Computed values

| crystal | system | functional | remark | Al 2p3/2 chemical shift referenced to the substrate's own Al 2p3/2 line [eV] |
|---|---|---|---|---|
| hydroxylated α-Al2O3(0001) surface with 15.3 bridging OH groups per nm² | surface Al atom (bonded to 5 O; 1.4 Å below the adsorbate-free surface's top heavy atom) beside the adsorbed product of the step O-MoCl4* + H2O → O-MoCl3(OH)* + HCl (earlier: MoCl5 binds at O-H and loses Cl as HCl), areal coverage of 0.73 per square nanometer | PBEsol ΔSCF on r²SCAN+rVV10 geometries | its lab check passed, but had no case like this; the product may have lower forms | 0.38 |